DFT results

Q: What does ωB97M-V/SMD//B3LYP-D4 with no outer waters give for [Pd(OH)5(H2O)]⁻(aq) (octahedral, singlet)?
A: The IAO-derived charge on the palladium atom is 1.65 e, the average intrinsic atomic orbital (IAO) charge per OH ligand is -0.56 e, the q_IAO(H2O ligand) is 0.16 e and the maximum hydrogen IAO charge is 0.437 e.

Task: estimate the ωB97M-V/SMD//B3LYP-D4 with no outer waters result for aqueous [PdCl3(H2O)]⁻ (square planar, singlet).
Answer: IAO-derived charge on the palladium atom 0.74 e, mean IAO ligand charge ⟨q(Cl)⟩ -0.63 e, q_IAO(H2O ligand) 0.15 e and maximum hydrogen IAO charge 0.435 e